First-principles data

Calculations on monoclinic Ge3C (P2/m) with PBE yield a density of states N(E) averaged over approximately E_F ± 0.2 eV of 0.167 states/eV per atom. Calculations on tetragonal PbSiGe2 (P-4m2) with WC yield a density of states N(E) averaged over approximately E_F ± 0.2 eV of 0.117 states/eV per atom. Calculations on S (P3121) with r²SCAN (remark: doubtful: it relaxed to a cell whose proportions differ from the given one's by over 8%) yield an elastic stiffness constant C33 of 118.7 GPa, an elastic stiffness constant C44 of 4.20 GPa, a polycrystalline Poisson's ratio ν (Hill average) of 0.269, a longitudinal wave velocity of the polycrystalline aggregate of 3.221 km/s, a transverse wave speed c_T in a polycrystalline solid of 1.811 km/s and a Debye characteristic temperature from elastic data of 198.7 K. When S (amorphous, glassy) is measured, the Poisson's ratio is 0.379 (273 K). When S (α, orthorhombic, Fddd) is measured, the Debye temperature is 527 K (298 K). Calculations on tetragonal Al2GaAs3 (I-4m2) ((110)-plane biaxial strain: +2%) with LDA yield a lowest zone-center optical phonon frequency (negative if imaginary) of 79.24 cm^-1. With PBEsol, we obtain for InTe (I4/mcm) a lattice parameter a of 8.332 Å, a unit-cell edge length c of 7.051 Å, a D_calc of 6.579 g/cm3, a mean nearest-neighbour distance of 2.998 Å, a shortest Te–neighbor distance in the first coordination shell of 2.828 Å and a maximum distance from Te to its first-shell neighbors of 2.828 Å. When InTe (I4/mcm) is measured, a = 8.444, c = 7.136 Å (B37) and the density is 6.29 g/cm³ (298 K). With PBE+D3(BJ), we obtain for NaCl-type lanthanum arsenide ((001)-plane biaxial strain: -1.2%) an energy relative to the unstrained structure of 5.067 meV per atom and a mean in-plane normal stress in the tension-positive convention of -2.429 GPa. With PET-OMAD-S (machine-learned potential), we obtain for cubic Tl6NbAsSe8 (P-43m) ((001)-plane biaxial strain: -1%) a volume of 28.6 A^3/atom. Calculations on hexagonal niobium monocarbide (NbC) (P6_3/mmc) with rev-vdW-DF2 (remark: without LO-TO splitting) yield a highest Γ-point phonon frequency of 660 cm^-1.